Within MACE-MPA-0+D3(BJ) (machine-learned potential), cubic perovskite yttrium monoaluminate (Pm-3m) is found to have a VRH shear modulus G of 137.8 GPa, a Hill-averaged Young's modulus of 337.0 GPa and an energy difference ΔE with respect to the R-3c phase of 89.65 meV per atom.
Within MACE-MPA-0+D3(BJ) (machine-learned potential), ZnO (P42/mnm) is found to have a VRH shear modulus G of 25.23 GPa, a Hill-averaged Young's modulus of 70.63 GPa and an energy relative to zinc blende of 36.38 meV per atom. As measured, ZnO (P63mc) has a Young's modulus of 125 GPa (polycrystal, 298 K). As measured, ZnO (hexagonal, P63mc) has a shear modulus of 45 GPa (293 K, polycrystal average from single-crystal data).
monoclinic NiAg₂Hg (C2/m) was studied in MACE-MPA-0 (machine-learned potential), where its VRH shear modulus G equals 20.95 GPa, its Hill-averaged Young's modulus equals 58.03 GPa, its Hill-averaged Poisson ratio equals 0.385, its polycrystalline longitudinal sound velocity equals 3.118 km/s, its S-wave velocity of the polycrystalline material equals 1.348 km/s and its Debye characteristic temperature from elastic data equals 176.0 K.
Within MACE-MPA-0 (machine-learned potential), hexagonal WSiC₂ (P6₃mc) is found to have a VRH shear modulus G of 99.13 GPa, a Hill-averaged Young's modulus of 253.5 GPa, a stiffness matrix element C11 of 331.2 GPa, a stiffness matrix element C12 of 92.55 GPa, a stiffness matrix element C13 of 128.6 GPa and a stiffness matrix element C33 of 362.7 GPa.
Within PET-OMAD-S+D3(BJ) (machine-learned potential), cubic CaTiO₃ (calcium titanium trioxide) (Pm-3m) (on the lattice of SrTiO3) is found to have a VRH shear modulus G of 102.0 GPa, a Hill-averaged Young's modulus of 252.8 GPa, a stiffness matrix element C11 of 319.8 GPa, a stiffness matrix element C12 of 82.74 GPa and a stiffness matrix element C44 of 92.22 GPa. When CaTiO3 (perovskite, Pnma) is measured, the shear modulus is 104 GPa (isotropic aggregate).
monoclinic Cd₄HfSnO₈ (P2/m) was studied in MACE-MPA-0 (machine-learned potential), where its VRH shear modulus G equals 43.48 GPa, its Hill-averaged Young's modulus equals 117.5 GPa, its Hill-averaged Poisson ratio equals 0.352, its polycrystalline longitudinal sound velocity equals 4.933 km/s, its S-wave velocity of the polycrystalline material equals 2.360 km/s and its Debye characteristic temperature from elastic data equals 333.6 K.
Within PET-OMat-S (machine-learned potential), trigonal Hg₈SSe₄Te₃ (P3m1) is found to have a VRH shear modulus G of 13.07 GPa, a Hill-averaged Young's modulus of 35.21 GPa, a stiffness matrix element C11 of 56.46 GPa, a stiffness matrix element C12 of 31.59 GPa, a stiffness matrix element C13 of 25.85 GPa and a stiffness matrix element C33 of 65.20 GPa.
monoclinic Hf₇NbN₈ (C2/m) was studied in SevenNet-l3i5 (machine-learned potential), where its VRH shear modulus G equals 109.0 GPa, its Hill-averaged Young's modulus equals 288.5 GPa, its Hill-averaged Poisson ratio equals 0.323, its polycrystalline longitudinal sound velocity equals 5.666 km/s, its S-wave velocity of the polycrystalline material equals 2.895 km/s and its Debye characteristic temperature from elastic data equals 426.5 K.
Within EAM (force field), trigonal MoWNi (P3m1) is found to have a VRH shear modulus G of 39.71 GPa, a Hill-averaged Young's modulus of 107.6 GPa, a stiffness matrix element C11 of 200.6 GPa, a stiffness matrix element C12 of 97.31 GPa, a stiffness matrix element C13 of 75.19 GPa and a stiffness matrix element C33 of 218.4 GPa.
Within PET-OMAD-S (machine-learned potential), tetragonal Na₃AuBr₄ (I4/mmm) is found to have a VRH shear modulus G of 8.71 GPa, a Hill-averaged Young's modulus of 23.33 GPa, a stiffness matrix element C11 of 40.38 GPa, a stiffness matrix element C12 of 5.70 GPa, a stiffness matrix element C13 of 22.48 GPa and a stiffness matrix element C33 of 46.66 GPa.
PtAs2 (Pa-3) was studied in r²SCAN, where its VRH shear modulus G equals 97.98 GPa, its Hill-averaged Young's modulus equals 242.4 GPa, its stiffness matrix element C11 equals 332.9 GPa, its stiffness matrix element C12 equals 63.82 GPa and its stiffness matrix element C44 equals 79.08 GPa.
Within PET-MAD-S 1.6 (machine-learned potential), trigonal Cs₂ZrWCl₆ (P-3m1) is found to have a VRH shear modulus G of 13.46 GPa, a Hill-averaged Young's modulus of 33.96 GPa, a stiffness matrix element C11 of 28.73 GPa, a stiffness matrix element C12 of 12.44 GPa, a stiffness matrix element C13 of 18.67 GPa and a stiffness matrix element C33 of 85.23 GPa.